| crystal | space group | system | method | surface energy [J/m²] |
|---|---|---|---|---|
| Cu₂HgSiTeS₃ | Cm | (001) slab | r²SCAN | 0.30 |
| NaSnP | P63mc | (10-10) surface | r²SCAN+rVV10 | 0.72 |